{"compound": "wurtzite gallium(III) nitride", "space_group": "P6_3mc", "system": "W replacing Ga (WGa), q = +1, 2 unpaired spins", "method": "DFT-r2SCAN", "smallest eigenvalue of the on-site force-constant matrix of W [eV/Å²]": 20.7, "middle eigenvalue of the on-site force-constant matrix of W [eV/Å²]": 26.7, "maximum principal value of the onsite force-constant tensor Φ_ii of the tungsten atom [eV/Å²]": 26.7}
{"compound": "4H-carborundum", "system": "W replacing C (WC), 4H, h-site C, charge +3, 1 unpaired electron, W relaxed away from the site, interstitial-plus-vacancy-like", "method": "DFT-r2SCAN", "smallest eigenvalue of the on-site force-constant matrix of W [eV/Å²]": 22.6, "middle eigenvalue of the on-site force-constant matrix of W [eV/Å²]": 37.6, "maximum principal value of the onsite force-constant tensor Φ_ii of the tungsten atom [eV/Å²]": 39.0}